DFT results

crystal & symmetry & case & functional & isomer shift against InSb (Sb) [mm/s] & quadrupole coupling (Sb) [mm/s] & field gradient Vzz (Sb) [×10²¹ V/m²] & field gradient's asymmetry (Sb) \\
\hline
Ni$_5$InSb & P4/mmm, #123 & recoil-free γ-ray resonance absorption by antimony-121 & DFT-r2SCAN & 2.39 & 1.39 & -3.17 & 0.00 \\
KTi₂SbO₆ & C2/c & antimony-121 Mössbauer spectra & DFT-r2SCAN & -3.72 & 14.92 & -34.0 & 0.11 \\